Calculated properties

formula  system  method  remark  result
hydroxylated α-cristobalite SiO2(101) (single silanols, 4.9 OH/nm²)  band of the bend of CH bonded to two C and Ru (mixed with the C-C stretch of CH bonded to two C and Ru; the highest in wavenumber of 5 such; 2 modes per cell) at the reacting site before the step O-Ru(C5H5)* + H2O → O-Ru(OH)* + CpH (earlier: RuCp2 binds at O-H and loses Cp as CpH), cell area 1.6 nm²  rev-vdW-DF2  not checked against measurements  out-of-plane IR intensity per cell 0.6 km/mol
hydroxylated m-HfO2(-111) with 2.3 terminal and 2.3 bridging OH groups per nm²  band of the scissor of CH2 bonded to two C (mixed with the antisymmetric deformation of CH3 bonded to C; one mode per cell) at the reacting site after the step O-H* + Si(nPr)Cl3 → O-Si(nPr)Cl2* + HCl, cell area 1.3 nm²  DFT (PBEsol)  not checked against measurements; the product may have lower forms; rough, from few k-points  infrared band strength per cell, summed over the two in-plane axes 0.2 km/mol
hydroxylated α-Al2O3(0001) (15.3 bridging OH/nm²)  band of the Al-O stretch of OH bonded to two Al (mixed with the bend of OH bonded to two Al; one mode per cell) at the reacting site after the step O-H* + SiPh(OMe)3 → O-SiPh(OMe)2* + MeOH, cell area 1.4 nm²  rev-vdW-DF2  not checked against measurements; the product may have lower forms; less sure, as it couples to atoms that were held  out-of-plane IR intensity per cell 6.1 km/mol
OH/H-terminated Si(100)-(2×1) (one of each per dimer, all OH on the same side of the dimer row)  band of the Si-O stretch of OH bonded to Si (mixed with the bend of OH bonded to Si; one mode per cell) at the reacting site after the step O-H* + HfCl4 → O-HfCl3* + HCl, cell area 1.2 nm²  rev-vdW-DF2  not checked against measurements; the product may have lower forms  out-of-plane IR intensity per cell 30 km/mol